Calculated properties

1. Fe3Co2Ni in P-3m1, (0001) plane strained biaxially by +0.75%: PET-OMat-S (machine-learned potential) strain-induced change in total energy 1.458 meV/atom, average in-plane stress (tensile positive) 2.694 GPa
2. Zr3Se2S4 in P-1, (001) plane strained biaxially by +1%: CHGNet 0.3.0+D3(BJ) (machine-learned potential) strain-induced change in total energy 1.169 meV/atom, average in-plane stress (tensile positive) 0.856 GPa
3. MoSi3C4 in Cm, uniaxially strained by -1% along [001]: GGA-PBE strain-induced change in total energy 1.134 meV/atom, uniaxial tensile stress (negative in compression) -3.292 GPa
4. MoS2, sheet, +1.6% uniaxial strain in its plane, at right angles to a shortest lattice vector, other dimensions held: GGA-PBEsol strain-induced change in total energy 2.885 meV/atom, uniaxial stress (tension positive) 2.151 N/m
5. SiGe in Ama2, shear strain of +1.5% between the [001] and [010] directions: Tersoff (force field) strain-induced change in total energy 1.026 meV/atom, shearing stress 1.030 GPa
6. Sn4SSe2Te in Pmmm, shear strain of +4.5% between the [001] and [010] directions: SevenNet-0 (machine-learned potential) strain-induced change in total energy 0.317 meV/atom, shearing stress 0.215 GPa
7. MnSnSe3 in R3, +2% uniaxial strain along [0001]: MACE-MPA-0 (machine-learned potential) strain-induced change in total energy 1.460 meV/atom, uniaxial tensile stress (negative in compression) 0.945 GPa
8. In3Ga2P2As3 in R3m, biaxially strained by +1% in the (0001) plane, cell otherwise fixed: SevenNet-0 (machine-learned potential) strain-induced change in total energy 1.925 meV/atom, average in-plane stress (tensile positive) 1.163 GPa
9. Ni2Cu3 in C2/m, -3% uniaxial strain along [100], other dimensions held: EAM (force field) strain-induced change in total energy 10.22 meV/atom, uniaxial tensile stress (negative in compression) -9.867 GPa
10. Sn2GeSeTe2 in P-3m1, (0001) plane strained biaxially by -0.8%: GGA-PBE (remark: doubtful) strain-induced change in total energy 0.860 meV/atom
11. NbO2 in I41/a, +1.5% biaxial strain in the (001) plane, other dimensions held: GGA-PBEsol strain-induced change in total energy 7.039 meV/atom, average in-plane stress (tensile positive) 6.880 GPa
12. K2PtH4 in I4/mmm, uniaxially strained by -0.8% along [100]: GGA-PBEsol strain-induced change in total energy 0.112 meV/atom, uniaxial tensile stress (negative in compression) -0.173 GPa
13. In3Ga2P3As2 in Imm2, (010) plane strained biaxially by +0.75%: LDA strain-induced change in total energy 1.192 meV/atom, average in-plane stress (tensile positive) 1.073 GPa
14. tetragonal calcium titanium trioxide in I4/mcm, (001) plane strained biaxially by -2%: rigid-ion Morse (force field) strain-induced change in total energy 8.355 meV/atom, average in-plane stress (tensile positive) -6.119 GPa
15. In5PAs4 in R3m, shear strain of +2.25% between the [11-20] and [1-100] directions: GFN1-xTB (tight binding) strain-induced change in total energy 0.743 meV/atom, shearing stress 0.388 GPa
16. LuF3 in P-3m1, -2.4% uniaxial strain along [0001]: r²SCAN strain-induced change in total energy 8.231 meV/atom, uniaxial tensile stress (negative in compression) -8.586 GPa
17. ScZnInO4 in R3m, -0.8% uniaxial strain along [11-20]: GGA-PBEsol strain-induced change in total energy 0.380 meV/atom, uniaxial tensile stress (negative in compression) -1.161 GPa
18. wurtzite indium monoantimonide, uniaxially strained by +1.6% along [1-100]: SevenNet-0 (machine-learned potential) strain-induced change in total energy 1.036 meV/atom, uniaxial tensile stress (negative in compression) 0.568 GPa
19. CsI in Fm-3m, +1.5% biaxial strain in the (001) plane: LAK strain-induced change in total energy 2.332 meV/atom, average in-plane stress (tensile positive) 0.442 GPa
20. Zn2SnGeO6 in C2/m, -2% uniaxial strain along [001]: rigid-ion Morse (force field) strain-induced change in total energy 3.934 meV/atom, uniaxial tensile stress (negative in compression) -5.595 GPa
21. ScGa2AlO6 in R3, uniaxially strained by +1% along [11-20]: MACE-MPA-0 (machine-learned potential) strain-induced change in total energy 0.774 meV/atom, uniaxial tensile stress (negative in compression) 2.459 GPa
22. ScGaN2 in P4/mmm, biaxially strained by +1% in the (100) plane, cell otherwise fixed: GGA-PBEsol strain-induced change in total energy 2.963 meV/atom, average in-plane stress (tensile positive) 4.979 GPa
23. Ga3Al4PAs6 in Cm, (100) plane strained biaxially by -1%: GFN1-xTB (tight binding) strain-induced change in total energy 1.785 meV/atom, average in-plane stress (tensile positive) -1.287 GPa
24. 2H beta-gallium monoselenide, (0001) plane strained biaxially by -2.25%: r2SCAN+D3(BJ) strain-induced change in total energy 10.99 meV/atom, average in-plane stress (tensile positive) -3.133 GPa
25. SnPtSe4, ultrathin sheet, biaxial strain ε∥ = +1.5%: GGA-PBE strain-induced change in total energy 4.609 meV/atom, mean normal membrane stress (tension positive) 1.163 N/m
26. HfTiS2Se2, ultrathin sheet, +1.6% uniaxial strain along the shortest lattice vector: GGA-PBE strain-induced change in total energy 1.668 meV/atom, uniaxial stress (tension positive) 1.031 N/m
27. InAlN2 in P3m1, (0001) plane strained biaxially by +3%: GGA-PBEsol strain-induced change in total energy 20.33 meV/atom, average in-plane stress (tensile positive) 8.085 GPa
28. CdZn5S5Se in P3m1, biaxially strained by +1.6% in the (10-10) plane, cell otherwise fixed: PET-OMat-S (machine-learned potential) strain-induced change in total energy 4.937 meV/atom, average in-plane stress (tensile positive) 2.213 GPa
29. anatase-type zirconium(IV) oxide, biaxially strained by +3% in the (001) plane, cell otherwise fixed: SCAN strain-induced change in total energy 32.29 meV/atom, average in-plane stress (tensile positive) 11.53 GPa
30. W4MoN5 in P-6m2, (0001) plane strained biaxially by -1%: GGA-PBEsol (remark: doubtful) strain-induced change in total energy 4.342 meV/atom
31. ZrTa2 in I4/mmm, under uniaxial strain of +3% in the [001] direction, other dimensions fixed: PET-MAD-S 1.6 (machine-learned potential) strain-induced change in total energy 6.769 meV/atom, uniaxial tensile stress (negative in compression) 3.682 GPa
32. elemental selenium (Se) in P3_121, biaxially strained by -2.25% in the (0001) plane, cell otherwise fixed: PBE+D3 strain-induced change in total energy 4.530 meV/atom, average in-plane stress (tensile positive) -0.930 GPa